Calculated properties

CuLaTeSe [P21/c, No. 14] was studied in AMSET without the carriers' screening of phonons (r²SCAN's bands fitted to HSE06's, with spin-orbit coupling), where its share of polar phonons in the pure crystal's scattering of holes at 600 K equals 100 %, its ratio of the best axis's peak power factor with holes at 600 K by AMSET to the worst axis's at that doping equals 1.1, its peak power factor with holes at 600 K by AMSET along the best axis equals 8.5 μW/(cm K²), its conductivity with 10¹⁹ holes per cm³ at 600 K by AMSET equals 44 S/cm and its mobility with 10¹⁹ holes per cm³ at 600 K by AMSET equals 28 cm²/(V s).
Within AMSET without the carriers' screening of phonons (r²SCAN's bands fitted to HSE06's, with spin-orbit coupling), SnAlAuTe4 [C2, No. 5] is found to have a share of polar phonons in the pure crystal's scattering of holes at 600 K of 73 %, a ratio of the best axis's peak power factor with holes at 600 K by AMSET to the worst axis's at that doping of 2.7, a peak power factor with holes at 600 K by AMSET along the best axis of 17.0 μW/(cm K²), a conductivity with 10¹⁹ holes per cm³ at 600 K by AMSET of 20 S/cm and a mobility with 10¹⁹ holes per cm³ at 600 K by AMSET of 12 cm²/(V s).
Te2S [C2, No. 5] (temperature: 600, bands: hse06, carriers: holes, doping: 19) was studied in AMSET without the carriers' screening of phonons (r²SCAN's bands fitted to HSE06's, with spin-orbit coupling), where its share of polar phonons in the pure crystal's scattering of holes at 600 K equals 46 %, its rate at which polar phonons scatter holes in the pure crystal at 600 K equals 73.7 per ps and its Seebeck coefficient with 10¹⁹ holes per cm³ at 600 K by AMSET equals 404 μV/K.
Within AMSET without the carriers' screening of phonons (r²SCAN's bands fitted to HSE06's, with spin-orbit coupling), SnGe4Te5 [R3m, No. 160] (temperature: 600, bands: hse06, carriers: holes, doping: 19) is found to have a share of polar phonons in the pure crystal's scattering of holes at 600 K of 68 %, a rate at which polar phonons scatter holes in the pure crystal at 600 K of 55.5 per ps and a Seebeck coefficient with 10¹⁹ holes per cm³ at 600 K by AMSET of 322 μV/K.